Calculated properties

compound  symmetry  functional  bulk elastic modulus [GPa]
Ca₄In₄SbAs₃  R3m  PET-OMAD-S (machine-learned potential)  43